DFT results

Formula, Space group, System, Functional, Remark, Result
wurtzite ZnO doped with 50% Mg on the cation sites, -, "(0001) layer biaxially strained by -2%, one Zn24Mg24O48 quasirandom cell, no configurational averaging", r2SCAN+rVV10, this method missed its lab check, ion-clamped dielectric constant perpendicular to c 3.39; high-frequency dielectric constant parallel to the c axis 3.49
diffusion of the Si self-interstitial in bulk CoSi2, -, -, GGA-PBEsol, "the same calculation in r2SCAN missed its lab check; the defect's lowest form includes an antisite, and might come apart", migration energy (E_m) 2.79 eV
gas-phase reaction In(NMe2)3 → InH(NMe2)2 + MeN=CH2, -, -, r2SCAN-D4//PBE0-D3(BJ), not checked against measurements, reaction enthalpy ΔH_r at T = 298 K 81.6 kJ/mol
NiRhP, P4/nmm, r2SCAN structure, r2SCAN + spin-orbit coupling + Boltzmann transport with a constant relaxation time, the same calculation in r2SCAN missed its lab check on Hall coefficients for a constant mean free path; a component's sign depends on the scattering that is assumed, "ordinary R_H at 295 K (H ∥ a, low-field limit, negative if electron-like) -2.23 ×10⁻¹⁰ m³/C; ordinary Hall coefficient R_0 in the low-field limit (T = 295 K, H ∥ c, negative for electrons) 4.64 ×10⁻¹⁰ m³/C; orientation-averaged normal Hall coefficient at 295 K (low field, negative for n-type conduction) 0.062 ×10⁻¹⁰ m³/C"
zinc-blende gallium phosphide, -, "P vacancy, charge 0, spin 1/2, about Cs symmetry, nucleus: P with 4 Ga at 2.35 to 2.37 Å, 2.36 Å from the atom with the most spin, mean of 2 alike", HSE, this charge is never the stable one; the isotropic part lacks core polarization, ³¹P A-tensor principal component of least magnitude 47.3 MHz; intermediate-magnitude principal value of the ³¹P hyperfine tensor 48.9 MHz; ³¹P principal hyperfine coupling constant (largest in magnitude) 83.5 MHz
electron-impact fragmentation of GeCl3I gas into the cation GeCl3⁺ and the atomic anion I⁻, -, -, PBE0-D3(BJ)//ωB97X-D3(BJ), not checked against measurements, thermodynamic energy threshold E_thr at 0 K 8.08 eV
MoO2Cl2 adsorbed on bare TiN(100), -, "coverage 0.86 per nm², intact", r2SCAN+rVV10, this method missed its lab check, "E_slab+ads − E_slab − E_ads,free -4.87 eV"
gas-phase reaction Mg(acac)2(C2H4) → Mg(acac)2 + C2H4, -, acac: acetylacetonato, CCSD(T)//PBE0-D3(BJ), not checked against measurements; a ligand is only loosely held, ΔH_diss(298 K) of the bond 13.1 kJ/mol